{"formula": "bare (0001)-oriented ruthenium surface", "case": "intact adsorbed CO2, adsorption density 0.99 nm⁻²", "xc": "r2SCAN on r2SCAN+rVV10 geometries", "work function of the adsorbate-covered surface [eV]": 5.44}
{"formula": "0.5 ML O(3-fold hollow)/Mo(110)-(2×1)", "case": "intact adsorbed tricarbonyl(1,3-cyclohexadiene)ruthenium, adsorption density 0.89 nm⁻²", "xc": "r2SCAN on r2SCAN+rVV10 geometries", "remark": "at best metastable, as a reacted form is lower", "work function of the adsorbate-covered surface [eV]": 4.10}
{"formula": "0.25 ML O(fcc)/Ir(111)-(2×2)", "case": "intact adsorbed trisilylamine, adsorption density 0.98 nm⁻²", "xc": "r2SCAN on r2SCAN+rVV10 geometries", "remark": "at best metastable, as a reacted form is lower", "work function of the adsorbate-covered surface [eV]": 4.90}